Computed values

Calculations on orthorhombic Al2 Mn1 in Immm (non-spin-polarized) with r2SCAN meta-GGA yield a modulus of rigidity of 93.6 GPa and a modulus of elasticity of 234 GPa.